crystal	symmetry	case	method	remark	ΔE_overall per atom removed [eV]
ZnF2(110)	-	reaction Zn* + 2 F* + CH3COOH(g) → Zn vacancy + ZnF(CH3COO)(g) + HF(g) at a top Zn atom (originally bonded to 5 F), 1.65 nm² cell	r²SCAN+rVV10	this method missed its lab check on which materials etch	3.81
Cu2O (bulk)	Pn-3m	etch reaction 1/2 Cu2O(s) + HCl(g) + TMEDA(g) → CuCl(TMEDA)(g) + 0.5 H2O(g) (TMEDA = tetramethylethylenediamine)	RPBE//r²SCAN+rVV10	only r2SCAN+rVV10 has a lab check's verdict	-0.62
clean CoO(100) slab	-	reaction Co* + 2 CH3COOH(g) → Co vacancy holding 2 H + Co(CH3COO)2(g) at a top Co atom (originally bonded to 5 O), 1.42 nm² cell	rev-vdW-DF2//r²SCAN+rVV10	r2SCAN+rVV10 missed its lab check on which materials etch; a structure isn't fully relaxed; another spin state is close in energy; its electronic state is in doubt	-0.13
clean rutile GeO2(110) surface	-	reaction Ge* + 4 HCOOH(g) → Ge vacancy holding 4 H + Ge(HCOO)4(g) at a top Ge atom (originally bonded to 5 O), 1.43 nm² cell	r²SCAN+rVV10	this method missed its lab check on which materials etch; sensitive to the slab's thickness	-1.50
ScF3(100) at its sixfold site	-	reaction Sc* + 3 F* + 2 HNMe2(g) → Sc vacancy + ScF(NMe2)2(g) + 2 HF(g) at a top Sc atom (originally bonded to 6 F), 1.62 nm² cell	rev-vdW-DF2//r²SCAN+rVV10	r2SCAN+rVV10 missed its lab check on which materials etch; includes a rearrangement of the surface; the vacancy's form may be peculiar to r2SCAN+rVV10	6.84
β-ZrF4(100) bearing one additional ZrF4 unit	-	reaction Zr* + 4 F* + 3 NH3(g) → ZrF(NH2)3(g) + 3 HF(g) at the added Zr atom (originally bonded to 6 F), 1.54 nm² cell	HSE06-D3(BJ)//r²SCAN+rVV10	r2SCAN+rVV10 missed its lab check on which materials etch	5.27
HfF4(100)	-	reaction Hf* + 4 F* + 4 H2O(g) → Hf vacancy + Hf(OH)4(g) + 4 HF(g) at a top Hf atom (originally bonded to 6 F), 1.52 nm² cell	rev-vdW-DF2//r²SCAN+rVV10	r2SCAN+rVV10 missed its lab check on which materials etch	4.88
CuCl2 (bulk)	C2/m	etch reaction CuCl2(s) + CH3SH(g) → CuCl(SCH3)(g) + HCl(g)	r²SCAN+rVV10	-	1.79
fluorinated (110) surface of rutile SnO2 bearing 9.3 F atoms per nm²	-	reaction Sn* + 4 F* + 3 Hdmae(g) → Sn vacancy + SnF(dmae)3(g) + 3 HF(g) (dmae = 2-dimethylaminoethoxide) at a top Sn atom (originally bonded to 5 O and 1 F), 1.29 nm² cell	ωB97M-V//r²SCAN+rVV10	r2SCAN+rVV10 missed its lab check on which materials etch; sensitive to the slab's thickness	5.16
InF3 (bulk)	R-3c	etch reaction InF3(s) + 2 PEt3(g) → InF3(PEt3)2(g)	r²SCAN+rVV10	-	0.51
CuCl (bulk)	F-43m	etch reaction CuCl(s) + 2 NMe3(g) → CuCl(NMe3)2(g)	r²SCAN+rVV10	-	0.08
BaF2 (bulk)	Fm-3m	etch reaction BaF2(s) + HNMe2(g) → BaF(NMe2)(g) + HF(g)	r²SCAN+rVV10	-	5.74
amorphous HfOF2 model	-	reaction Hf* + 4 F* + 2 H2(g) → Hf vacancy + HfH2F2(g) + 2 HF(g) at a top Hf atom (originally bonded to 6 F), 1.39 nm² cell	ωB97M-V//r²SCAN+rVV10	r2SCAN+rVV10 missed its lab check on which materials etch; one site of one small amorphous model	7.25
clean (-111)-oriented slab of monoclinic ZrO2	-	reaction Zr* + 4 CH3SH(g) → Zr vacancy holding 4 H + Zr(SCH3)4(g) at a top Zr atom (originally bonded to 6 O), 1.33 nm² cell	r²SCAN+rVV10	this method missed its lab check on which materials etch	1.09
unmodified α-Fe2O3(01-12) surface	-	reaction Fe* + 3 Hhfac(g) → Fe vacancy holding 3 H + Fe(hfac)3(g) at a top Fe atom (originally bonded to 5 O), 1.35 nm² cell	RPBE//r²SCAN+rVV10	r2SCAN+rVV10 missed its lab check on which materials etch; another spin state is close in energy	-0.67
LiF (bulk)	Fm-3m	etch reaction LiF(s) + en(g) → LiF(en)(g) (en = ethylenediamine)	RPBE//r²SCAN+rVV10	only r2SCAN+rVV10 has a lab check's verdict	1.22